DFT results

Ba4ZnCdAs4 (Cm) was studied in DFT (r2SCAN) (remark: doubtful: this method may have relaxed the cell to another structure than the given one), where its directionally averaged hole effective mass (harmonic mean) equals 0.280 m_0. Ca3SiO5 (P-43m) was studied in r2SCAN+D4 (remark: doubtful), where its directionally averaged hole effective mass (harmonic mean) equals 2.349 m_0. CaYAgTe3 (Cmcm) was studied in DFT (LDA), where its directionally averaged hole effective mass (harmonic mean) equals 0.355 m_0. Within r2SCAN+rVV10, GaGeIO6 (P312) is found to have a directionally averaged hole effective mass (harmonic mean) of 0.549 m_0.